Simulation summary

* Mo(CO)6 adsorbed on 4H-SiC(0001), with one H on each top Si atom, coverage 1.02 per nm², intact: r2SCAN+rVV10 shortest nonbonded distance from O of the adsorbed species to H of the substrate surface 2.79 Å